Simulation summary

YCI (#12) by DFT-PBEsol → formation energy -0.91 eV atom⁻¹
Cu2Te (#191) by DFT-r2SCAN → formation energy 0.08 eV atom⁻¹; vs measured: Cu2Te (phase not stated): formation enthalpy = -10 kcal/mol (298 K)
BaCuTe2 (P21/c) by r²SCAN+rVV10 → formation energy -1.02 eV atom⁻¹
Fe2Se3 (C2/m) by DFT-r2SCAN → formation energy -0.32 eV atom⁻¹
TaTc3 (Pm-3m), no spin by DFT-r2SCAN → formation energy 0.04 eV atom⁻¹
Mn6BeB2 (#140) by DFT-r2SCAN → formation energy -0.20 eV atom⁻¹
TlMnWCl6 (P-6) by r²SCAN+U → formation energy -1.23 eV atom⁻¹
K2Ag2SiTe4 (P2/c) by r²SCAN+rVV10 → formation energy -0.56 eV atom⁻¹
V2Cr2Si3B2 (Cmmm) by DFT-PBE → formation energy -0.35 eV atom⁻¹
FeOF (#31) by r²SCAN+U+rVV10 → formation energy -2.12 eV atom⁻¹
MgV2F6 (#3) by DFT-PBE → formation energy -2.79 eV atom⁻¹
LiLuO2 (#62) by DFT-r2SCAN → formation energy -3.18 eV atom⁻¹
RhPS (#29) by DFT-PBE → formation energy -0.76 eV atom⁻¹
K2MgFeH6 (#225), spin polarization neglected by DFT-r2SCAN → formation energy -0.15 eV atom⁻¹
Lu(OH)Br2 (#11) by r²SCAN+D4 → formation energy -2.14 eV atom⁻¹
hexagonal BaTiS3 (#194) by r²SCAN+rVV10 → formation energy -1.97 eV atom⁻¹